- Ru2Co2Cu2AlGa (P4mm), 2 + 2 superlattice: PBEsol calculated density 9.339 g/cm³, mean nearest-neighbour (NN) spacing 2.478 angstrom, cell parameter a 2.920 angstrom, length of lattice vector c 22.69 angstrom, mean bond length at the Al site for 14-fold coordination 2.675 angstrom, mean bond length at the Ga site for 14-fold coordination 2.675 angstrom
- C4 Hf1 Nb1 Si2 (Pm, No. 6), superlattice with 2/2 periodicity: r2SCAN calculated density 6.370 g/cm³, mean nearest-neighbour (NN) spacing 1.932 angstrom, cell parameter a 6.157 angstrom, unit cell dimension b 3.300 angstrom, length of lattice vector c 9.636 angstrom, β (conventional cell) 90.30 °
- intermetallic HfZrCu$_{2}$Ga$_{2}$ (P$\bar{6}$m2, No. 187), superlattice with 2/2 periodicity: r2SCAN calculated density 9.144 g/cm³, mean nearest-neighbour (NN) spacing 2.569 angstrom, cell parameter a 4.191 angstrom, length of lattice vector c 12.80 angstrom, mean bond length at the Hf site for 14-fold coordination 2.922 angstrom, mean bond length at the Zr site for 14-fold coordination 2.967 angstrom
- As1 Mg2 P1 Sr1 (Cmmm, No. 65), superlattice with 1/1 periodicity: HSE06 calculated density 3.430 g/cm³, mean nearest-neighbour (NN) spacing 2.763 angstrom, cell parameter a 5.932 angstrom, unit cell dimension b 13.32 angstrom, length of lattice vector c 5.935 angstrom, mean bond length at the P site for 4-fold coordination 2.577 angstrom